Computed values

RbAg(NO3)2 in #14
functional: r2SCAN shifted to the HSE06 gap
refractive index at 589 nm (at 32° from c): 1.54
refractive index at 589 nm (along b): 1.77
refractive index at 589 nm (at 38° from a): 1.78